Computed values

Calculations on orthorhombic SeV (#63) (uniaxial [010] strain of +3%, laterally clamped) with HSE06 hybrid DFT yield a calculated band gap E_g of 2.31 eV. With HSE06 hybrid DFT, we obtain for orthorhombic Ag2RaS4Si (#23) a distance from silver to the furthest atom in its first coordination sphere of 2.484 Å. Calculations on monoclinic Al2NiS4 (#12) with PBEsol+DMFT yield a largest local d moment surviving at long times in the paramagnet of 1.725 μB and a largest unscreened (instantaneous) d-shell local moment of 1.813 μB. Calculations on hexagonal Al3CuNiPdZr3 (#174) ((11-20) in-plane biaxial strain of +0.75%) with r2SCAN meta-GGA yield a near-Fermi-level density of states (DOS, window half-width ≈ 0.2 eV) of 0.547 states/eV per atom, an elastic strain energy of 1.294 meV per atom and a ⟨σ_∥⟩ (tension positive) of 1.582 GPa. With BLYP, we obtain for Mn2NiMg3 (P4/mmm) a near-Fermi-level density of states (DOS, window half-width ≈ 0.2 eV) of 0.739 states/eV per atom, a degree of spin polarisation around E_F of -56.03 % and a highest spin moment of any atom of 3.228 μB. With PET-OMat-S (machine-learned potential), we obtain for orthorhombic As4Rb4TiZr (#23) a compression modulus of 19 GPa. Calculations on orthorhombic Fe5NiPt6 (#65) with GGA-PBEsol yield an atomic volume of 13.3 Å³ per atom. Calculations on tetragonal Cd2HgS3 (#139) with DFT-LDA yield an atomic volume of 19.4 Å³ per atom. Calculations on tetragonal LaPdSr3 (#107) with HSE03 (remark: doubtful: the average over energy may be far from the value at the Fermi level itself, and can even change the other way) yield a near-Fermi-level density of states (DOS, window half-width ≈ 0.2 eV) of 0.909 states/eV per atom. Calculations on rhombohedral CGe3Pb6 (#160) with mBEEF (remark: doubtful: it includes the strain energy of another functional's geometry) yield a formation energy from the elements of 0.51 eV/atom. Calculations on tetragonal Br6K2LiSc (#127) with PET-OMat-S+D3(BJ) (machine-learned potential) yield a formation energy from the elements of -1.94 eV/atom. With MACE-MPA-0 (machine-learned potential), we obtain for tetragonal Au2MnPt9 (#123) ((100) in-plane biaxial strain of +1.5%) an atomic volume of 15.9 Å³ per atom. With OFR2, we obtain for TiBi (P63/mmc) (started as NiAs type) an atomic volume of 23.3 Å³ per atom. Calculations on trigonal Al4As3In2N3 (#156) (under +4.5% shear between [0001] and [1-100]) with rSCAN yield a near-Fermi-level density of states (DOS, window half-width ≈ 0.4 eV) of 0.071 states/eV per atom. Calculations on Co2Ir3Al4 (Pmmm) (spins up-up-down) with GGA-PBEsol yield a mean nearest-neighbour (NN) spacing of 2.485 Å. Calculations on Si3Ge5 (R3m) (-1.5% biaxial strain in the (0001) plane) with GGA-PBEsol yield a calculated band gap E_g of 0.20 eV. With HSE06 hybrid DFT, we obtain for rhombohedral BaCaNbO6Sc (#146) a formation energy from the elements of -3.26 eV/atom. With HSE06 hybrid DFT, we obtain for monoclinic CaS3Zn2 (#12) (remark: without LO-TO splitting) a highest phonon wavenumber at q = 0 (without LO–TO splitting) of 308 1/cm. Calculations on orthorhombic As2Bi2Ga3In (#25) (cell parameters taken from InGa3As2Sb2) with DFT-LDA yield a near-Fermi-level density of states (DOS, window half-width ≈ 0.2 eV) of 0.054 states/eV per atom. Calculations on LiMgLa2Ir2Si4 (C222) with GGA-PBEsol yield an atomic volume of 17.8 Å³ per atom. Calculations on tetragonal LaMn12 (#139) with PET-OMat-S (machine-learned potential) yield a compression modulus of 107 GPa. Calculations on monoclinic Sc4Se5Te (#5) (uniaxially strained by +2.4% along [100]) with r2SCAN meta-GGA yield a m_h* (harmonic average over directions) of 0.387 m0, an elastic strain energy of 3.250 meV per atom and a uniaxial stress (+ tensile, − compressive) of 1.754 GPa. With HSE06 hybrid DFT, we obtain for cubic NNbZr3 (#221) a near-Fermi-level density of states (DOS, window half-width ≈ 0.2 eV) of 0.451 states/eV per atom. Calculations on tetragonal Br5Cs2MoO (#107) with r2SCAN meta-GGA yield a m_h* (harmonic average over directions) of 2.420 m0 and a highest spin moment of any atom of 0.880 μB.